DFT (r2SCAN) predicts that orthorhombic Y2ScPtAu2In3 (Amm2, No. 38) has a mean Bader charge (Y) of 1.73 e, a mean Bader charge (Sc) of 1.63 e, a mean Bader charge (Pt) of -1.66 e, a mean Bader charge (Au) of -1.80 e and a mean Bader charge (In) of 0.05 e.
DFT (r2SCAN) gives tetragonal ordered MgHf0.5Ti0.5Rh2 (P4/mmm, No. 123) a mean Bader basin volume (Mg) of 5.0 Å³, a mean Bader basin volume (Hf) of 12.8 Å³, a mean Bader basin volume (Ti) of 9.6 Å³ and a mean Bader basin volume (Rh) of 22.2 Å³.
DFT (r2SCAN) predicts that trigonal BaMgZn2Ga2 (P-3m1, No. 164) has a shear modulus of 33.3 GPa, a Young's modulus of 82.3 GPa, a Poisson ratio of 0.24, a density of 5.40 g/cm³, a hydrostatic bulk modulus of 51.7 GPa and a universal anisotropy index of 0.44.
DFT (r2SCAN) predicts that tetragonal Nb4NiBi2 (I4/mcm, No. 140) (remark: metallic, and in good metals electrons carry most of the heat) has a bulk over shear modulus of 2.03, a longitudinal sound speed of 4.32 km/s, a transverse sound speed of 2.36 km/s, a mean sound speed of 2.63 km/s, a Debye temperature of 289 K and a minimum lattice thermal conductivity of 0.69 W/(m K).
DFT (r2SCAN) gives rhombohedral Zr2Fe3Ir (R-3m, No. 166) a net magnetic moment of 1.11 μB per atom.
DFT (r2SCAN) predicts that monoclinic Sc2Co3Ge5 (C2/c, No. 15) has a mean Bader basin volume (Sc) of 11.4 Å³, a mean Bader basin volume (Co) of 13.6 Å³ and a mean Bader basin volume (Ge) of 17.4 Å³.
DFT (r2SCAN) gives tetragonal Sr2AlO3Cl (P4/nmm, No. 129) an energy above hull of 31 meV/atom, a cohesive energy of 5.57 eV/atom and a density of 4.47 g/cm³.
DFT (r2SCAN) predicts that TaNi4B2 (Cmmm) has a bulk modulus of 268 GPa.
DFT (r2SCAN) gives tetragonal SrScB12 (P4/mmm, No. 123) a plasma frequency of 3.03 eV, a rms Fermi velocity of 5.99 ×10⁵ m/s, a resistivity times mean free path of 32.4 ×10⁻¹⁶ Ω m², a lowest plasma frequency of 2.31 eV, a highest plasma frequency of 3.34 eV and a resistivity times mean free path along best axis of 26.8 ×10⁻¹⁶ Ω m².
r2SCAN+rVV10 predicts that C5H5Cl2N3 (Iba2) has a distance to the next valence band of 0.02 eV.
DFT (r2SCAN) predicts that Ag5BrCl5 (C2/m) has a mean Bader charge (Ag) of 0.66 e, a mean Bader charge (Br) of -0.45 e and a mean Bader charge (Cl) of -0.57 e.
DFT (r2SCAN) gives orthorhombic Sc2Pd3Cu3 (Pmmm, No. 47) a field gradient Vzz (Sc) of 0.79 ×10²¹ V/m², a field gradient's asymmetry (Sc) of 0.35, a quadrupole coupling size (Sc) of 4.21 MHz and a highest NQR line (Sc) of 0.890 MHz.
DFT (r2SCAN) gives L21 Ru2VGa a states at the Fermi level per eV per atom of its element (Ru 4d) of 0.085, a states at the Fermi level per eV per atom of its element (V 3d) of 0.33, a states at the Fermi level per eV per atom of its element (Ga 4s) of 0.001 and a states at the Fermi level per eV per atom of its element (Ga 4p) of 0.019.
DFT (r2SCAN) predicts that monoclinic Y2PtZn2 (C2/m, No. 12) has a nearest neighbours (Pt–Zn) of 2.56 Å, a nearest neighbours (Zn–Zn) of 2.60 Å and a nearest neighbours (Y–Pt) of 2.94 Å.
r2SCAN shifted to the HSE06 gap predicts that orthorhombic CrAsSe (Pca21, No. 29) has a calculated onset above band gap of 0.44 eV, an onset of direct absorption at 10 per μm of 2.17 eV, a direct absorption at 589 nm of 8.4 per μm and an efficiency of an ideal solar cell 0.5 μm thick by direct absorption of 17.7 %.
r2SCAN+rVV10 gives rhombohedral Co3AuSb12 (R-3, No. 148) an electrons per atom (filled shells, Sb 5p) of 3.3 and a band centre from the Fermi level (filled shells, Sb 5p) of -3.72 eV.